Formula	Symmetry	Theory	Result
Sc6Ni2Sn	No. 71	r²SCAN	average Bader volume of Sc 15.2 Å3; average Bader volume of Ni 26.2 Å3; average Bader volume of Sn 40.6 Å3
BaMn2(PO4)2	No. 148	r2SCAN+U	average Bader volume of Ba 24.3 Å3; average Bader volume of Mn 9.6 Å3; average Bader volume of P 2.8 Å3; average Bader volume of O 14.5 Å3
Ba2Ni3Si5	Ibam	r²SCAN	average Bader volume of Ba 27.1 Å3; average Bader volume of Ni 16.0 Å3; average Bader volume of Si 19.4 Å3
Rb3PuF6	No. 5	r2SCAN+U	average Bader volume of Rb 27.7 Å3; average Bader volume of Pu 19.6 Å3; average Bader volume of F 19.0 Å3